{"formula": "Ru2LuP2", "sg": "I4/mmm, #139", "xc": "DFT-r2SCAN", "formation energy from the elements [eV per atom]": -1.09}
{"formula": "Al2YSc3N6", "sg": "P-3m1, #164", "xc": "DFT (LDA)", "formation energy from the elements [eV per atom]": -1.96}
{"formula": "ordered Sr0.5Ca0.5Se2", "sg": "P2/c, #13", "xc": "DFT-r2SCAN", "formation energy from the elements [eV per atom]": -1.48}
{"formula": "BaRhAl4Si2", "sg": "P4/mmm", "xc": "MS2", "formation energy from the elements [eV per atom]": -0.50}
{"formula": "ZnHgCdSnS4", "sg": "Pm, #6", "xc": "DFT-PBEsol", "formation energy from the elements [eV per atom]": -0.44}
{"formula": "Al5Sb3Se3", "sg": "Pmm2, #25", "xc": "DFT-HSE06", "formation energy from the elements [eV per atom]": -0.57}
{"formula": "ordered Sc0.625Al0.375N", "sg": "P4mm, #99", "xc": "DFT-PBEsol", "formation energy from the elements [eV per atom]": -1.70}
{"formula": "Pt2Fe", "sg": "Immm, #71", "xc": "DFT (LDA)", "remark": "doubtful: it includes the strain energy of another functional's geometry", "formation energy from the elements [eV per atom]": -0.09}
{"formula": "ordered Ta0.4Nb0.6N", "sg": "P-6m2, #187", "xc": "DFT (LDA)", "remark": "doubtful: it includes the strain energy of another functional's geometry", "formation energy from the elements [eV per atom]": -1.57}
{"formula": "InHf2", "sg": "P63/mmc, #194", "xc": "DFT-r2SCAN", "formation energy from the elements [eV per atom]": -0.18}
{"formula": "VTi2ZrN4", "sg": "R3m, #160", "xc": "DFT (LDA)", "remark": "doubtful: it includes the strain energy of another functional's geometry", "formation energy from the elements [eV per atom]": -2.17}
{"formula": "SnLi2BeS4", "sg": "I-4, #82", "xc": "PET-OMat-S (machine-learned potential)", "formation energy from the elements [eV per atom]": -0.97}
{"formula": "BiZrSc", "sg": "P4/nmm, #129", "xc": "DFT-PBEsol", "formation energy from the elements [eV per atom]": -0.56}
{"formula": "VRbCl3", "sg": "P63/mmc, #194", "xc": "WC", "remark": "not the ground state; doubtful: it includes the strain energy of another functional's geometry", "formation energy from the elements [eV per atom]": -1.56}
{"formula": "AgRu3Ti4", "sg": "Pmmm, #47", "xc": "r²SCAN+D3(BJ)-ATM+SOC", "formation energy from the elements [eV per atom]": -0.53}
{"formula": "NbTi2Ge2Si4", "sg": "C222, #21", "xc": "rVV10", "formation energy from the elements [eV per atom]": -0.34}
{"formula": "ScMgSe2", "sg": "R-3m, #166", "xc": "DFT-PBEsol", "formation energy from the elements [eV per atom]": -1.41}
{"formula": "L10 PdPt", "xc": "TPSS", "formation energy from the elements [eV per atom]": -0.03}
{"formula": "IrLuF6", "sg": "R-3, #148", "xc": "DFT-HSE06", "formation energy from the elements [eV per atom]": -2.87}
{"formula": "BiNa2Rb", "sg": "Fm-3m, #225", "xc": "DFT-r2SCAN", "formation energy from the elements [eV per atom]": -0.50}
{"formula": "AlB3P2Sb2", "sg": "Cmm2", "xc": "DFT-HSE06", "remark": "doubtful: it includes the strain energy of another functional's geometry", "formation energy from the elements [eV per atom]": 0.15}
{"formula": "InYCO", "sg": "P63mc, #186", "xc": "MS-B86bl", "formation energy from the elements [eV per atom]": -1.11}
{"formula": "YAlSi2", "sg": "P-3m1", "xc": "MS2", "remark": "doubtful: it includes the strain energy of another functional's geometry", "formation energy from the elements [eV per atom]": -0.42}
{"formula": "PdKRbBr4", "sg": "Pmmm, #47", "xc": "PET-OMAD-S+D3(BJ) (machine-learned potential)", "formation energy from the elements [eV per atom]": -1.36}
{"formula": "Mg2SiGeSe6", "sg": "R3, #146", "xc": "rMS-RPBEl", "formation energy from the elements [eV per atom]": -0.50}
{"formula": "PbCaK2O4", "sg": "P2/m, #10", "xc": "DFT (LDA)", "remark": "doubtful: it includes the strain energy of another functional's geometry", "formation energy from the elements [eV per atom]": -1.99}
{"formula": "AuZnSr2Ba2", "sg": "P-4m2, #115", "xc": "WC", "formation energy from the elements [eV per atom]": -0.10}
{"formula": "MnVCo6Si4", "sg": "C2/m", "xc": "DFT-PBEsol", "formation energy from the elements [eV per atom]": -0.46}
{"formula": "Sn2F3Cl", "sg": "Cmcm, #63", "xc": "PET-MAD-S 1.6 (machine-learned potential)", "formation energy from the elements [eV per atom]": -2.09}
{"formula": "MgGe4O9", "sg": "C2, #5", "xc": "BLYP+D3(BJ)", "formation energy from the elements [eV per atom]": -1.79}
{"formula": "AlRh2W", "sg": "P4/mmm, #123", "xc": "DFT-HSE06", "formation energy from the elements [eV per atom]": -0.77}
{"formula": "CuNi2Ti", "sg": "I-4m2, #119", "xc": "SevenNet-l3i5 (machine-learned potential)", "formation energy from the elements [eV per atom]": -0.35}